Simulation summary

Al$_{2}$BaGe$_{2}$ (space group I4/mmm), cell and coordinates from the r²SCAN meta-GGA by GGA-PBEsol -> Sharvin conductance per unit area through the (001) plane 0.168 ×10¹⁵ S/m², Sharvin conductance per unit area through the (100) plane 0.199 ×10¹⁵ S/m², Sharvin conductance per unit area through the (110) plane 0.199 ×10¹⁵ S/m², Sharvin conductance per unit area through the (101) plane 0.200 ×10¹⁵ S/m², Sharvin conductance per unit area through the (111) plane 0.201 ×10¹⁵ S/m²
free pair of neutral boron and fluorine atoms, head-on approach along the lowest potential curve found, at the stated c.m. energy by scalar-relativistic MP2 (remark: not checked against measurements) -> r$_{min}$ at 1000 eV 0.2101 Å, r$_{min}$ at 3000 eV 0.113 Å
In-Ga-Zn oxide (amorphous, 4:1:1 metal atomic ratio), O atom (bonded to 3 In and 1 Zn; 3.82 Å from the defect) at interstitial H (charge +1; as a hydroxyl; nearest metals Zn at 2.2 Å, Zn at 2.3 Å, In at 2.7 Å, In at 2.7 Å and In at 2.8 Å) by r²SCAN (remark: such values missed their lab check; a learned potential made the glass; includes a lasting rearrangement of the glass) -> electric quadrupole coupling constant C_Q of the O-17 nucleus 3.88 MHz, asymmetry parameter of the nuclear quadrupole interaction 0.24
β-Si3N4 (space group P63/m), Mg on Si's site next to a vacancy of N, on the N site with 3 Si neighbours at a mean 1.73 Å, net spin 1 μB at charge 0 and 0 μB at charge -1 by DD-r2SCAN (remark: one charge is never the lowest (negative U)) -> generalized coordinate change ΔQ, charge states 0/-1 3.00 amu^½ Å, largest single-atom relaxation between charge states 0 and -1 0.41 Å
bare TiN(100) surface, reaction Ru(EtCp)2 → C14H17Ru* + H* (by C-H scission, on the surface's metal atoms; Ru(EtCp)2 = bis(ethylcyclopentadienyl)ruthenium) at a full inhibitor layer of hexamethyldisilazane (bound by SiMe3(NHSiMe3) → Si2C6H18N* + ½ H2; 1.7 per nm²), surface cell area 1.78 nm² by rev-vdW-DF2//r2SCAN+rVV10 (remark: not checked against measurements; its electronic state is in doubt) -> apparent barrier (transition state vs. separated reactants) 1.63 eV, activation energy from the adsorbed state 2.52 eV, ΔE$_{TS}$ = E$_{TS}$(with inhibitor) − E$_{TS}$(without inhibitor), best site on each surface 1.14 eV, energy of the adsorbed products relative to the separated reactants 1.04 eV
Si$_{0.5}$Ge$_{0.5}$(100)-2×1 capped with one H per dimer atom, etch step H2O2(g) → H2O (near the surface, with no covalent bond to it) + O (on its neighbour Ge and the site's own Si), with the surface's Ge-Si parted (the first reaction of H2O2 near the Si-Ge dimer bond of (*Ge)2(*GeH)SiH), starting geometry around one Si atom: Si-H bond of 1.49 Å, Si-Ge bonds of 2.38, 2.39 and 2.44 Å, in a cell of 1.22 nm² by RPBE//r2SCAN+rVV10 (remark: r2SCAN+rVV10 missed its lab check on barriers; another bond may react more easily; one random arrangement of the alloy) -> activation barrier relative to the adsorbed state 0.84 eV, energy of the transition state relative to the isolated reactants 0.94 eV, reverse barrier 4.20 eV, overall activation barrier (maximum energy increase from any state to a subsequent one) 0.94 eV
diamond cubic Si (space group Fd-3m), In on Si's site next to interstitial Fe, charge 0, spin 3/2, about C2v symmetry, nucleus: Si with 4 Si at 2.35 to 2.39 Å and 1 Fe at 2.81 Å, 2.81 Å from the atom with the most spin by DD-PBE0 on HSE06 geometries -> integrated spin magnetization in the atom's Voronoi volume -0.016 electrons
amorphous InGaZnO4 of low density (4.75 g/cm³), O atom (neighbours Zn at 1.83 Å (which has 3 O), Ga at 1.88 Å (4 O), In at 2.08 Å (4 O); 3.21 Å from the defect) at an O vacancy (charge +2; the missing O was bonded to 2 In and 1 Zn; nearest metals Zn at 2.4 Å, Zn at 2.8 Å, In at 2.9 Å, Ga at 3.9 Å and Zn at 4.0 Å) by r2SCAN with a full core hole (remark: such values missed their lab check; a learned potential made the glass; includes a lasting rearrangement of the glass) -> defect-induced shift of the same atom's O K-edge onset -0.04 eV, centre-of-gravity shift of the O K-edge absorption spectrum with respect to the same atom in the defect-free cell 0.10 eV
MeNH2 adsorbed on bare NiSi(010), in the setting Pnma, whose b is the shortest axis, non-dissociative adsorption, θ = 0.89 nm⁻² by vdW-DF2 (remark: the thin slab distorts; the surface is metastable, as it has a lower form) -> shortest bond length between an N atom of the adsorbate and an Si atom of the surface 2.02 Å
clean Pt(111), O atom (in C5MoO5; bonded to C; O-C 1.16 Å; one of 3 alike) of the adsorbed product of the step Mo(CO)6 → Mo(CO)5* + CO*, adsorption density 0.94 nm⁻² by RPBE ΔSCF on r2SCAN+rVV10 geometries (remark: its lab check passed, but had no case like this; the program warned about the relaxation's electronic state; the product may have lower forms) -> E$_{B}$(O 1s) (E$_{F}$ = 0, calibrated to one experimental line) 530.98 eV
MFM capacitor of tetragonal (P4mm) KNbO$_{3}$ (001) with its Ir-terminated IrAl(001) top and bottom electrodes shorted, 17 cation planes with KO outermost, IrAl (structure type CsCl) strained to the film's in-plane cell, sharp-interface monodomain model by TASK on r2SCAN+rVV10 geometries (remark: not checked against measurements; the electrode is strained by up to 6.1%; sensitive to the k-mesh; carriers spilled into the film in r2SCAN+rVV10, so barriers and fields reflect a pinned band edge, not the interface) -> out-of-plane electric field in the film (negative when opposite to the polarization) -3.0 MV/cm
wurtzite ZnO (space group P63mc), vacancy of Zn next to interstitial H, charge 0, spin 1/2, about C1 symmetry by PBEsol on HSE06 geometries -> total spin population on the H atoms 0.00 electrons, total spin population on the O atoms 0.85 electrons, total spin population on the Zn atoms 0.15 electrons
gas-phase reaction MoO2F2 → MoO2F + F by a collision-limit estimate on ωB97M-V//PBE0-D3(BJ) with Lindemann falloff (remark: not checked against measurements) -> log k upper limit (base 10, k in s⁻¹) at 300 °C and 100 Pa N$_{2}$ -32.4
reaction Ti(cyclo[CCHCHCHCH])* → Ti* + cyclo[CCHCHCHCH]* on Si-terminated C54-TiSi2(111) precovered with 2.2 Ti(Cp) per nm², supercell area of 1.82 nm² by optB88-vdW//rev-vdW-DF2 (remark: this method puts whole depositions too far uphill; the program warned about an electronic state) -> energy change of the surface reaction, each species adsorbed on its own 1.68 eV
one K atom on free-standing monolayer 1H-WSe2 with two Se vacancies, one in each face and as close as they can be by r2SCAN+rVV10 (remark: this method missed its lab check; the top is a crossing of two electronic states; the highest hop lies on one face, not in the crossing) -> saddle-point energy for passing through, measured from the free-atom limit 3.64 eV, E$_{TS}$ for penetration vs. bulk K 4.56 eV, energy of the penetration transition state referenced to the adatom on the pristine sheet 4.86 eV
defect complex V_O + 2 H near the heterointerface of an amorphous SiO$_{2}$ film on amorphous InGaZnO$_{4}$, in the amorphous SiO$_{2}$, 1.6 Å away from interface 1 by r²SCAN (remark: one site in one model; the passivant doesn't stay bonded at the defect; includes a wider rearrangement of the stack; its depth differs with its charge; not checked against measurements) -> energy gained by binding 2 separate interstitial H atoms from 4.1 Å into a-SiO$_{2}$ (positive if bound), E$_{F}$ at the top of the a-InGaZnO$_{4}$ valence band 1.26 eV
otherwise H-passivated 4H-SiC(0001), reaction H2(g) + Cl* → H* + HCl(g) (exchange with a surface group; the two bonds swap partners) at a surface Si atom, neighbouring Si site occupied by H, cell area 0.98 nm² by ωB97M-V//r2SCAN+rVV10 with a CCSD(T) cluster correction (remark: not checked against measurements) -> activation barrier relative to the adsorbed state 2.90 eV, apparent activation energy (TS relative to the separated reactants) 2.85 eV, barrier for the back reaction of the adsorbed products 1.99 eV
dipolar dissociation (DD) channel e⁻ + ReOCl$_{3}$ → O⁻ + [ReCl$_{3}$]⁺ + e⁻ (gas phase) by PBE0-D3(BJ)//ωB97X-D3(BJ) (remark: not checked against measurements) -> thermochemical reaction threshold ΔE(0 K) 13.00 eV
an intermediate of the gas-phase silylation Rh(C2H4)2(acac) + Si2H6 → Rh(C2H4)2(SiH3) + SiH3OC(CH3)(CHC(CH3)(O)), singlet, whose only reacting bonds are the old Rh-O and the new Rh-Si; acac: acetylacetonate by PW6B95-D3(BJ)//ωB97X-D3(BJ) (remark: not checked against measurements) -> ΔH_298 with respect to the isolated reactants -47.1 kJ/mol
a regular Si-Si bond with added 2 H near the interface of Si4O5N2 on Si(001), 1.0 Å into the Si from interface 1 by HSE (remark: one site in one model; not checked against measurements) -> total binding energy with respect to 2 isolated H atoms (positive = stable), with the charge state held at +2 5.90 eV, total binding energy with respect to 2 isolated H atoms (positive = stable), with the charge state held at 0 4.56 eV, binding energy (positive if bound) relative to 2 free H atoms (Fermi level at the VBM of Si) 4.57 eV, binding energy (positive if bound) relative to 2 free H atoms (Fermi level at mid-gap of Si) 4.56 eV, binding energy (positive if bound) relative to 2 free H atoms (Fermi level at the CBM of Si) 4.56 eV
Ti:Hf$_{0.5}$Zr$_{0.5}$O$_{2}$ in the non-polar Pbcn phase, 6.25% Ti on cation sites, epitaxially strained to the (001) plane of the polar phase at -1% biaxial strain, in its own lowest-energy orientation, single Hf$_{15}$Zr$_{15}$Ti$_{2}$O$_{64}$ SQS by GGA-PBEsol (remark: not checked against measurements) -> pseudocubic short-axis length 4.964 Å, intermediate axis length of the pseudocubic unit cell 5.181 Å, longest edge of the pseudocubic cell 5.638 Å
As substituting for Si at the coincidence interface of C54 TiSi2(001) with bcc Ta(110), one solute atom per 1.18 nm², matched at 6:15 surface cells, rotated by 10.7°, Ta strained by 1.6% and 0.2%, with a the shortest axis and c the longest by GGA-PBEsol (remark: not checked against measurements; an idealized interface, with no sites tried inside the Ta) -> min E$_{seg}$ vs. substitutional solute in bulk TiSi$_{2}$ (E$_{seg}$ < 0: segregation favored) -0.23 eV
Al5 adsorbed on single-layer 1T-PtSe$_{2}$, not reacted with the substrate by rev-vdW-DF2 (remark: the same calculation in r2SCAN+rVV10 missed its lab check; rests on an intact structure that is metastable against reacting with the surface; the flat form isn't level) -> energy of the heaped or upright form less the flat-lying form 0.04 eV
In-Ga-Zn oxide (amorphous, 5:1:3 metal atomic ratio), Zn atom (bonded to 5 O; to 6 O without the defect; 3.60 Å from the defect) at an O vacancy (charge +2; the missing O was bonded to 4 In; nearest metals In at 2.2 Å, In at 2.4 Å, In at 2.4 Å, In at 2.4 Å and Zn at 3.6 Å) by r²SCAN (remark: such values missed their lab check; a learned potential made the glass) -> ⁶⁷Zn C_Q 7.5 MHz, asymmetry parameter of the nuclear quadrupole interaction 0.35
polar orthorhombic (Pca21) Hf$_{0.5}$Zr$_{0.5}$O$_{2}$ with Er on 18.8% of the cation sites and compensating vacancies on 4.69% of the O sites, no applied stress, random alloy modelled by one Hf$_{13}$Zr$_{13}$Er$_{6}$O$_{61}$ SQS, single-domain, axis convention: 1 the longest axis, 3 parallel to P on the fluorite-referenced branch by GGA-PBEsol (remark: not checked against measurements; a more distorted form of the stress-free polar phase is lower) -> e31 0.19 C m⁻², e32 -0.68 C m⁻², e15 0.11 C m⁻², e24 0.76 C m⁻²
clean Ru(0001), ordered monolayer of the phosphonic acid C6H7O3P (R-PO(OH)2 → RPO3* + H2, R = phenyl), coverage 3.97 molecules nm⁻², 2 per surface cell by rev-vdW-DF2 (remark: this kind of calculation missed its lab check; such tilts were far too large) -> average tilt of the tails away from the perpendicular to the surface 2 degrees
C (space group Fd-3m), N migration by the interstitial mechanism, path: the lowest for long-range travel, charge 0 by r²SCAN (remark: this method missed its lab check) -> migration volume (positive if pressure raises the barrier) 0.1 Å³, strain derivative of the migration barrier for biaxial strain in the (001) plane (tensile positive), minimum over orientations -105 meV/%, highest slope of migration energy vs. tensile biaxial strain in the (001) plane among hop orientations 160 meV/%, smallest signed change in migration barrier per unit tensile strain over all orientations, uniaxial stress along [110] -189 meV/%, max. dE_m/dε over orientations (uniaxial stress ∥ [110], tensile ε > 0) 185 meV/%
monoclinic HfO$_{2}$($\bar{1}$11) hydroxylated to 2.3 bridged and 2.3 terminal OH groups/nm², C atom (in C12H14Hf; bonded to 3 H and C; 2.4 Å above the adsorbate-free surface's top heavy atom) of the adsorbed product of the step O-H* + O-Hf(MeCp)2(OMe)* → (O)2Hf(MeCp)2* + MeOH (earlier: Hf(MeCp)2Me(OMe) binds at O-H and loses Me as CH4), adsorption density 0.76 nm⁻² by r2SCAN+rVV10 (remark: the product may have lower forms) -> C-H bond distance 1.09 Å, C–C bond length 1.49 Å
cluster of 5 Pd atoms on a MoS$_{2}$ monolayer, not reacted with the substrate by rev-vdW-DF2 (remark: the same calculation in r2SCAN+rVV10 missed its lab check) -> energy of the heaped or upright form less the flat-lying form -0.09 eV
gas-phase reaction ScCp2H → ScCp2 + H by a collision-limit estimate on r2SCAN-D4//PBE0-D3(BJ) (remark: not checked against measurements) -> common logarithm of an upper bound on the high-pressure-limit rate constant in s⁻¹ at 200 °C -14.0, common logarithm of an upper bound on the high-pressure-limit rate constant in s⁻¹ at 300 °C -8.7, common logarithm of an upper bound on the high-pressure-limit rate constant in s⁻¹ at 400 °C -4.9
gas-phase dissociative ionization e⁻ + GeCl4(NMe3) → GeCl4 + NMe3⁺ + 2 e⁻ by B2GP-PLYP-D3(BJ)//ωB97X-D3(BJ) (remark: not checked against measurements) -> thermochemical reaction threshold ΔE(0 K) 8.00 eV
the reaction CH3CH* → CH2CH* + H* on Si-terminated ZrSi2(021) (axes c < a < b) by rev-vdW-DF2 -> length of the breaking C-H bond in the transition state 1.63 Å, imaginary frequency of the transition state (magnitude, rigid slab) 668 cm^-1, net charge on the adsorbate at the saddle point (Bader partitioning) -1.26 e, zero-point energy correction to the forward activation energy -0.14 eV